RPBE//rev-vdW-DF2 gives ZnCl + H → Zn + HCl (all species adsorbed on Ru(0001)) (remark: this method puts whole depositions too far uphill) a ΔE_rxn (species adsorbed separately) of 1.66 eV.